Computed values

CrMoCo8 (P4/m)
functional: PET-OMat-S (machine-learned potential)
shear modulus (Hill average): 103.6 GPa
Young's modulus (Hill average): 255.8 GPa
elastic constant C11: 271.6 GPa
elastic constant C12: 87.77 GPa
elastic constant C13: 123.2 GPa
elastic constant C33: 235.5 GPa